Calculated properties

Formula	System	Method	Remark	Result
hydroxylated α-Al₂O₃(11̄02) with 4.1 terminal and 4.1 bridging OH per nm²	ordered monolayer of the aminosilane C10H17NSi (O-H* + R-SiMe2(NMe2) → O-SiMe2R* + HNMe2, R = phenyl), grafting density 2.74 molecules/nm², 2 per simulation cell	r²SCAN+rVV10 on rev-vdW-DF2 geometries	not checked against measurements	reaction energy per molecule (from the uncoated surface and the gas, negative if favourable) -1.17 eV
Si₂Ge≡Si• defect at a HfO₂/SiO₂ dielectric on Si₀.₇₅Ge₀.₂₅(001) pseudomorphic to Si	0.4 Å into the Si0.75Ge0.25 from interface 1, the upper (001) face of Si0.75Ge0.25 against SiO2, total charge 0, reaction: Si• + H2 → Si-H + H	r²SCAN+rVV10	one path at one site in one model; the same calculation in HSE06 missed its lab check	reaction energy from separated reactants to separated products 1.18 eV